{"formula": "In3Ga3As2Sb4", "sg": "P3m1, no. 156", "case": "at the lattice parameters of In3Al3As2Sb4", "xc": "r2SCAN", "average nearest-neighbor distance ⟨dNN⟩ [Å]": 2.642, "average nearest-neighbor distance at the 4-coordinate Ga site [Å]": 2.646}
{"formula": "Ag4CaP2", "sg": "R-3m, no. 166", "xc": "PBEsol", "single-crystal elastic constant C33 [GPa]": 100.9, "single-crystal elastic constant C44 [GPa]": 25.83, "Poisson's ratio νH in the Hill approximation": 0.362, "longitudinal acoustic velocity (polycrystalline average) [km/s]": 4.053, "shear sound speed (polycrystalline) [km/s]": 1.885, "θD from the mean sound velocity [K]": 241.0}
{"formula": "GeClI", "sg": "Pnma, no. 62", "case": "at the lattice parameters of SnClI", "xc": "evGW0@PBEsol", "computed energy gap [eV]": 3.4}
{"formula": "Y4Rh4PbSi3", "sg": "I4mm, no. 107", "xc": "r2SCAN", "DOS within ~0.4 eV of EF [states/eV per atom]": 0.663, "highest zone-center phonon frequency of the computed cell [cm^-1]": 323.1, "energy of mixing ΔE_mix (reference states: YRhSi and YRhPb, both in space group P4/nmm) [meV per atom]": 47.12}
{"formula": "Mg3Zn2Se2Te3", "sg": "R3m, no. 160", "case": "(10-10) biaxial strain, ε = +2%", "xc": "PBEsol", "remark": "doubtful", "⟨ε∞⟩": 6.629, "long-wavelength refractive index n∞ averaged over polarisation directions": 2.575}
{"formula": "RuCuAl", "sg": "I4mm", "xc": "PET-OMat-S (machine-learned potential)", "E_f [eV atom⁻¹]": -0.2}
{"formula": "In2MnZnF6", "sg": "Fm-3m", "xc": "PBEsol+DMFT", "largest long-lived d-shell local moment in the paramagnetic state [Bohr magnetons]": 4.908, "instantaneous d-shell moment (maximum over sites) [Bohr magnetons]": 4.917}
{"formula": "AgIn2PSe2", "sg": "I-4m2, no. 119", "xc": "PET-MAD-S 1.6 (machine-learned potential)", "remark": "without LO-TO splitting", "highest Γ-point phonon frequency [cm^-1]": 309}